DFT results

HSE06+D3 run on WMo2Se6 (P-6m2), +3% biaxial strain in the (0001) plane, other dimensions held finished: calculated band gap = 1.08 eV